Simulation summary

crystal; symmetry; system; theory; remark; result
Hg3Zn5S5Se3; P3m1; +0.5% biaxial strain in the (0001) plane; r2SCAN meta-GGA; -; cell volume per atom 23.2 Å^3/atom
CoPdSi4; R-3m; on the lattice of RuPdSi4; HSE03; -; computed E_g 0.00 eV
C6H4N2Se; P21/c; at 3 GPa; DD-RSH-CAM; -; computed E_g 5.25 eV
MgAg2HfSe4; I-4, No. 82; -; AM05; -; hole effective mass (harmonic mean over directions) 1.076 m₀
C6H18Si2Po; C2/c, No. 15; -; r²SCAN+D3(BJ); -; electron effective mass m* 0.49 m₀
SrBi2O4; C2/m; -; HSE06+D3; -; cell volume per atom 18.9 Å^3/atom
MgBi2O6; C2/m, No. 12; -; DFT (PBEsol); without LO-TO splitting; highest optical phonon frequency at Γ 673 1/cm
ZrTeS2; Pm, No. 6; -; r²SCAN+D3(BJ); -; "lattice constant a 5.482 angstrom; lattice constant b 3.758 angstrom; cell parameter along the c axis 9.408 angstrom; ρ 4.888 g cm⁻³; nearest-neighbor distance averaged over all atoms 2.478 angstrom; angle between the a and c axes of the conventional cell 97.33 deg"
Mo2SSeTe2; P3m1, No. 156; -; r²SCAN+rVV10; -; formation energy from the elements -0.55 eV/atom
Ti5Co2; C2/c, No. 15; -; HSEsol; doubtful: the average over energy may be far from the value at the Fermi level itself, and can even change the other way; average DOS within approximately ±0.4 eV of the Fermi level 0.397 states/eV per atom
AgHBr2; I4/mcm; -; SG4; -; formation energy from the elements -0.24 eV/atom
CdZn2HgS4; I-4, No. 82; -; Stillinger-Weber (force field); -; "Voigt–Reuss–Hill shear modulus 28.39 GPa; Hill-averaged Young's modulus 75.47 GPa; stiffness matrix element C11 106.0 GPa; stiffness matrix element C12 59.27 GPa; stiffness matrix element C13 57.48 GPa; stiffness matrix element C33 101.9 GPa"